* Mn1 Pt12 Ti3 (space group Im-3m): DFT-r2SCAN DOS within ~0.4 eV of EF 0.465 states/eV per atom, spin polarisation in the vicinity of the Fermi level 6.21 %, shear modulus (VRH average) 110.6 GPa, Young's modulus E in the Hill approximation 289.2 GPa, single-crystal elastic constant C11 354.6 GPa, single-crystal elastic constant C12 197.8 GPa
* Al2 Mn1 Si1 (space group P6_3/mmc): DFT-r2SCAN atomic volume 13.6 Å3/atom
* Bi6 Fe1 O12 (space group R-3): DFT-r2SCAN D_calc 9.069 g/cm3, nearest-neighbor distance averaged over all atoms 2.086 Å, cell parameter a 10.11 Å, c lattice constant 9.320 Å, avg. NN distance at the Fe site (6 neighbors) 1.902 Å
* Ba1 La1 Sr1 Te4 Zn1 (space group P2/m): DFT-HSE06 elastic Debye temperature θD 157.4 K